DFT results

1. Cu2CrSe4 [P-42m]: vdW-DF-cx (remark: doubtful: the gap is so narrow that the bands may be crossed or inverted) calculated E_gap 0.05 eV
2. SrRhO6I [P312], (11-20) face, 10.4 Å thick: HISS+SOC valence band maximum below the vacuum level 7.45 eV
3. SrAu2AgZn2 [P-3m1]: SevenNet-l3i5 (machine-learned potential) volume per atom 21.4 Å^3/atom
4. CdZn3S2Te2 [P3m1], As substituting for Te (site 1 of 2), 1 in 8: DFT-HSE06 calculated largest spacing between adjacent energy levels near the Fermi level 1.062 eV, calculated occupied-unoccupied gap 0.000 eV
5. Ti5NiGa4 [P4/mmm], (101) face, 11.0 Å thick: optB88-vdW (remark: doubtful: it includes the strain energy of another functional's geometry) surface energy γ 2.14 J m-2
6. Al4NPAs2 [I-42m]: rSCAN (remark: doubtful) hole effective mass mh* harmonically averaged over directions 0.376 m_0
7. SrAuZnSi2 [I-4m2], (100) surface, 6.4 Å film: DFT-PBEsol WF 3.86 eV
8. Sc6Se5S [C2/m], (010) face, 11.4 Å thick: DFT (LDA) calculated E_gap 0.00 eV
9. Al4GaP3As2 [Cm]: r²SCAN50 calculated largest spacing between adjacent energy levels near the Fermi level 4.088 eV, calculated occupied-unoccupied gap 4.088 eV
10. YScSb2 [P-3m1], neutral Sb interstitial, 36-atom cell, μi = μi(pure element): DFT-PBEsol formation enthalpy 2.02 eV
11. Zn2SnSiN4 [I-4], neutral Zn-on-Si antisite, simulation box of 40 atoms: DFT-PBEsol (remark: doubtful) M_tot per cell 0.253 μ_B, maximum local spin moment 0.029 μ_B
12. HfTi2Sb [Cmcm]: DFT-r2SCAN D(E) averaged from about 0.2 eV below to about 0.2 eV above EF 0.728 states/eV per atom
13. Y3InIr4O14 [R-3m]: DFT-PBEsol B0 213 GPa
14. Mo2Ir3Rh3 [P-6m2], neutral Mo-on-Ir antisite, simulation box of 24 atoms: DFT-r2SCAN mean outward relaxation of the nearest neighbours around the defect -0.004 Å, displacement d_max of the most displaced host atom 0.024 Å
15. Pd3Ag8 [C2/m]: DFT-PBEsol D(E) averaged from about 0.4 eV below to about 0.4 eV above EF 0.267 states/eV per atom
16. Ti8Ir2AgAu [I4/mmm]: r²SCAN-L formation enthalpy -0.45 eV per atom